Calculated properties

SiO2 on the basal planes of 4H-SiC, C dangling bond (backed by three Si, a C adatom over a second-layer C) with added F (charge 0; 1.1 Å into the amorphous SiO2 from the interface at the Si face (0001) of 4H-SiC; nearest its centre are C at 0.7 Å, F at 0.7 Å and Si at 2.5 Å) in a stack | PBEsol on HSE06 geometries (remark: atoms' shifts narrowly missed their lab check; one small model of the interface) | initial-state contribution to the defect-induced C 1s binding-energy shift of an atom 0.7 Å from the defect's center: 2.04 eV | mean initial-state Si 2p core-electron binding energy shift (ΔCEBE) induced by the defect on 3 atoms lying 2.5 Å from its centre: -0.01 eV | initial-state contribution to the defect-induced C 1s binding-energy shift of an atom 2.9 Å from the defect's center: 0.19 eV | initial-state contribution to the defect-induced O 1s binding-energy shift of an atom 3.1 Å from the defect's center: -0.25 eV | initial-state contribution to the defect-induced O 1s binding-energy shift ΔE_B of an individual atom 3.3 Å from the defect center (algebraically lower of 2 distinct shifts at that distance): -0.05 eV | defect-induced O 1s core-level binding energy shift (initial-state approximation, single atom at 3.3 Å from the defect centre, higher-valued of 2 groups there): 0.02 eV